First-principles data

Within ωB97M-V//r2SCAN+rVV10 with a CCSD(T) cluster correction, the reaction SiCl2(g) + Cl* → SiCl3* (insertion in a surface bond) at a surface Si atom on biaxially strained Cl-covered Si(001)-(2×1), ε = +1.5% (2.44 nm² supercell) (remark: not checked against measurements) is found to have an adsorption energy before reaction (negative if bound) of -0.28 eV and a reaction energy with the separated reactants as the zero of energy, to the product of -1.72 eV.
The reaction O-SiH(NMe2)2* + O3 → O-Si(NMe2)2(OOOH)* (oxidant's insertion; following O-H* + SiH(NMe2)3 → O-SiH(NMe2)2* + HNMe2; the grafted Si is bonded to one O of the surface) on hydroxylated α-cristobalite SiO2(101) with 4.9 single silanols per nm² (1.63 nm² supercell) was studied in ωB97M-V//r2SCAN+rVV10 (remark: not checked against measurements), where its adsorption energy before reaction (negative if bound) equals -0.15 eV, its reaction energy with the separated reactants as the zero of energy, to the product equals -4.04 eV and its product energy referenced to the separated reactants, at the energetically preferred site found equals -4.13 eV.